Calculated properties

- InGaZnO4 in a low-density amorphous state at 5.24 g/cm³, Zn atom (bonded to 4 O at 1.94 to 2.05 Å), defect-free, quenched sample 1: HSE06 on r²SCAN geometries (remark: such values missed their lab check; a learned potential made the glass) ⁶⁷Zn quadrupolar coupling constant C_Q 20.8 MHz